Computed values

Calculations on ScTi2ZnN (space group P4/mmm) with r2SCAN yield a permittivity at 633 nm (ε1) of 6.2 and a permittivity at 633 nm (ε2) of 19.